First-principles data

Calculations on Nb<sub>2</sub>TaSiGe<sub>5</sub> (#5) with PET-MAD-S 1.6 (machine-learned potential) (remark: without LO-TO splitting) yield a top optical phonon of 332 cm⁻¹.
Calculations on Mg<sub>3</sub>HgAg<sub>2</sub> (#123) with SevenNet-0 (machine-learned potential) (remark: without LO-TO splitting) yield a top optical phonon of 202 cm⁻¹.